Simulation summary

Ru3Be (P63/mmc) by r²SCAN → formation enthalpy 0.1 eV/atom
LaTaO4 (Pbcm) by r²SCAN → theoretical density 7.67 g/cm3, ΔE vs. competing phases 19 meV atom⁻¹, cohesive energy of the solid 7.38 eV/atom
Cs3CaSn2Br9 (Ima2) by HSE06 with spin-orbit coupling → theoretical bandgap 1.5 eV
Ni2PtSi6 (C2/c) by r²SCAN → formation enthalpy -0.4 eV/atom
Y23Ir20 (P-1) by r²SCAN → formation enthalpy -0.9 eV/atom
PbNbO3F (P21/c) by r²SCAN+rVV10 → theoretical bandgap 3.4 eV
Ca4Ge2S3 (P63/mmc), neutral S vacancy, S-rich by r²SCAN+rVV10 → defect formation enthalpy ΔHf 5.4 eV
Mg4N2S (R-3m) by r²SCAN+rVV10 → cell volume per atom 15 Å³ per atom
Sc2AsSe (R-3m) by PBEsol → cell volume per atom 20 Å³ per atom
MnGa2O4 (P4122) by r²SCAN+U → elastic shear modulus 83 GPa, Young's modulus E 218 GPa
CaAl4O7 (Cmcm), (111) surface by r²SCAN → E_surf 1.2 J m⁻²
Co3NiGe4 (R3) by r²SCAN → net magnetic moment μ 0.0 μB/atom
ScTi4N4 (C2/m) by PBEsol → theoretical density 5.05 g/cm3, ΔE vs. competing phases 20 meV atom⁻¹, electronic density of states at the Fermi level N(EF) 0.44 per eV per atom
PdZr4Te8 (P-3m1) by r²SCAN → net magnetic moment μ 0.0 μB/atom
LiCa6Cu22 (Fm-3m) by r²SCAN → cell volume per atom 16 Å³ per atom
monoclinic TaS3 (P21/m) by r²SCAN+rVV10 → formation enthalpy -1.0 eV/atom
Ta2V4O9 (P-3c1) by HSE06 → theoretical bandgap 2.5 eV
CuO2 (Pbca), (001) surface by r²SCAN+U+rVV10 → VBM depth below vacuum 5.9 eV
NiHg3 (Cmme) by r²SCAN → net magnetic moment μ 0.0 μB/atom
BaSrLaInO5 (Pnma) by r²SCAN → net magnetic moment μ 0.0 μB/atom
Li4Cr5F30 (P-1) by r²SCAN+U+rVV10 → formation enthalpy -2.5 eV/atom
YNbO4 (I41/amd) by r²SCAN → mean surface energy of the equilibrium morphology 0.76 J m⁻², flatness of the equilibrium crystal habit 1, elongation of the equilibrium crystal shape 1.37, E_f of a 5 nm nanoparticle -3.254 eV/atom
Mo2Re3O2N8H5 (P3m1) by r²SCAN+rVV10 → net magnetic moment μ 0.0 μB/atom
Zr2NbTe2 (I4/mmm) by r²SCAN+rVV10 → cell volume per atom 24 Å³ per atom
HfTaC2 (R-3m), (10-14) surface by r²SCAN (remark: on (10−14), next to C and Hf) → DFT-r2SCAN reaction barrier for H2 dissociation starting from the free molecule and clean surface 0.45 eV, Ea(H2* dissociation, r2SCAN) 0.64 eV, r2SCAN transition-state energy for H2 dissociation 0.45 eV, EFS(H2 dissociation, adjacent fragments, r²SCAN) 0.26 eV
PbGe12Si11O48 (C2), (201) surface by r²SCAN (remark: may be polar) → E_surf 1.5 J m⁻²
Al3MoO6 (R3) by r²SCAN+U → formation enthalpy -3.0 eV/atom
ScHf2N3 (P-3m1), (10-12) surface, slab: large by RPBE → adsorption energy of atomic hydrogen at the GGA-RPBE level -0.40 eV
Na4Mg3ZnH12 (P-1) by r²SCAN → net magnetic moment μ 0.0 μB/atom
Al2HfO5 (Cmcm) by r²SCAN0 → cell volume per atom 11 Å³ per atom
Na2In2Te3 (C2/m) by r²SCAN → formation enthalpy -0.8 eV/atom
AgZnSiO2(BO3) (I-4) by PBEsol → cell volume per atom 15 Å³ per atom